{"formula": "N substituting for O at the 180° domain wall on (010) in ferroelectric orthorhombic (Pca2_1) Hf0.5Zr0.5O2", "case": "with the tetragonal pattern kept and the polar layers in register, cations ordered in planes that alternate along c, at -1% biaxial strain across the polar axis, charge -1, defect at (0.25, 0.75, 0.25) of the non-polar parent's cell, 3-fold O site, one defect per 53 Å² of wall, wall moving with oxygen staying in its cation tetrahedron", "xc": "r²SCAN+rVV10", "remark": "not checked against measurements; the wall slides freely from some places; uncorrected for its images' field, which can attract the wall", "overall activation energy for the domain wall to cross the defect, easier direction [eV]": 0.440, "overall energy barrier for the domain wall to pass the defect, harder direction [eV]": 0.483}